DFT results

Compound; Symmetry; Functional; Remark; Formation energy per atom [eV/atom]
ZnCu2In2S5; P1, #1; r2SCAN; -; -0.68
Fe3Ir; P4/mmm, #123; HSE06; doubtful: it includes the strain energy of another functional's geometry; -0.27
ordered CdS0.125Se0.25Te0.625; Pmm2, #25; AM05; doubtful: it includes the strain energy of another functional's geometry; -0.41
In6NP4As; P3m1, #156; TPSS; doubtful: it includes the strain energy of another functional's geometry; -0.05
ordered Sr2Li2As0.5P0.5Bi; P-6m2, #187; optB88-vdW; doubtful: it includes the strain energy of another functional's geometry; -1.03
NbCu2Al; P4/mmm; HSE06; -; -0.11
MoCu2B4; Immm, #71; r2SCAN; -; 0.05
ordered Ti1.5Hf1.5C2; P3m1, #156; LDA; doubtful: it includes the strain energy of another functional's geometry; -0.75
Au3PdSn3; R-3, #148; r2SCAN; -; -0.12
FeCoIn; I4mm, #107; SevenNet-0 (machine-learned potential); doubtful: it relaxed to a cell whose proportions differ from the given one's by over 8%; 0.11
Ca4Ni4Al; C2/m, #12; MACE-MPA-0 (machine-learned potential); -; -0.26
D022 NbAl3; I4/mmm, #139; r2SCAN; -; -0.49
Sn2HfGeO6; R3, #146; rev-vdW-DF2; -; -2.18
Rb2TeO4; I4/mmm, #139; RPA@r2SCAN; doubtful: it includes the strain energy of another functional's geometry; -1.54
Cd2Sn2TeSSe2; Cm; r2SCAN+rVV10; doubtful: it includes the strain energy of another functional's geometry; -0.44
ordered Ga0.5Al3.5NAs3; Pm, #6; r2SCAN; -; -0.56